{"compound": "niobium metal", "space_group": "Im-3m, no. 229", "system": "Ta substituting for Nb at the unstable stacking fault for 1/2[1-11] slip on (110)", "method": "r2SCAN meta-GGA", "remark": "not checked against measurements", "segregation energy at the site closest to the fault plane (negative = bound) [eV]": 0.025, "segregation energy at the lowest-energy site near the fault (negative = bound) [eV]": -0.005, "change in fault energy per 1% of sites, estimated for a dilute random solid solution [mJ/m²]": 0.8}